{"formula": "polar orthorhombic HfO2 containing Si on 6.25% of cation sites and uncompensated V_O on 1.56% of O sites", "case": "fully relaxed, single Hf30Si2O63 SQS", "xc": "r2SCAN+rVV10", "density [g/cm³]": 10.183, "effective polar phonon frequency [cm-1]": 301}
{"formula": "O at the Σ7 (111) twist grain boundary in fcc Cu", "case": "interstitial occupancy, solute areal density of 0.86×10¹⁴ cm⁻²", "xc": "r2SCAN meta-GGA", "remark": "the solute changed the boundary's structure", "shortest O-Cu distance [Å]": 2.00, "Bader charge of the O solute [e]": -1.14, "expansion normal to the boundary, relative to the clean one [Å]": 0.04}
{"formula": "amorphous SiO2 with 4.1 OH per nm²", "case": "reaction C3H9Si* + H2 → C3H10Si + H* at a full inhibitor layer of (diethylamino)trimethylsilane (bound by SiMe3(NEt2) + H* → SiC3H9* + C4H11N; 2.8 per nm²), 1.45 nm² cell, gas at 10 Pa", "xc": "transition-state theory on ωB97M-V//r2SCAN+rVV10", "remark": "r2SCAN+rVV10 missed its lab check on layers' densities and losses; one patch of a glass that a learned potential made; the loss may only thin the layer; the slab has a lower form", "log10 of the net rate per site in s⁻¹, ignoring competing reactions (150 °C)": -28.4, "log10 of the net rate per site in s⁻¹, ignoring competing reactions (250 °C)": -22.4, "log10 of the net rate per site in s⁻¹, ignoring competing reactions (350 °C)": -18.3, "log10 of the net rate per site in s⁻¹, ignoring competing reactions (450 °C)": -15.4}
{"formula": "TiAl2", "sg": "Cmmm", "case": "interstitial Ti, in the setting with a < b", "xc": "r2SCAN meta-GGA", "remark": "not checked against measurements; uses lower magnetic states in which it wasn't relaxed", "effective formation energy (stoichiometric crystal at 300 °C) [eV]": 4.23}
{"formula": "La_Mo in free-standing monolayer 2H-MoS2", "xc": "rev-vdW-DF2", "remark": "such values missed their lab check", "transition level above valence band (-1/-2) [eV]": 1.79, "transition level below conduction band (-1/-2) [eV]": -0.06, "transition level relative to the vacuum level (-1/-2) [eV]": -4.37}
{"formula": "amorphous In-Ga-Zn-O (In:Ga:Zn = 2:2:1)", "case": "O atom (bonded to 2 In, 1 Ga and 1 Zn at 1.91 to 2.17 Å), quenched structure 7, no defects", "xc": "r2SCAN with semicore states", "remark": "such values missed their lab check; a learned potential made the glass", "quadrupole coupling C_Q of ¹⁷O [MHz]": 1.22}
{"formula": "oxygen vacancy with incorporated hydrogen near the interface between amorphous Al2O3 and the amorphous SiO2 beneath it", "case": "distance from interface 1 into the amorphous Al2O3: 1.2 Å", "xc": "HSE06 hybrid DFT", "remark": "one site in one model; a nearby site is lower; a lower state of another sort isn't counted; includes a wider rearrangement of the stack; a lower structure may be missing; the passivant doesn't stay bonded at the defect; not checked against measurements", "binding energy (positive if bound) relative to interstitial H 2.1 Å into the amorphous Al2O3 (Fermi level at the VBM of amorphous Al2O3) [eV]": -0.17}
{"formula": "amorphous In-Ga-O with In:Ga = 1:1", "case": "O atom (bonded to 3 In and 1 Ga at 2.09 to 2.32 Å), quenched structure 2, no defects", "xc": "r2SCAN with semicore states", "remark": "such values missed their lab check; a learned potential made the glass", "quadrupole coupling C_Q of ¹⁷O [MHz]": -1.79}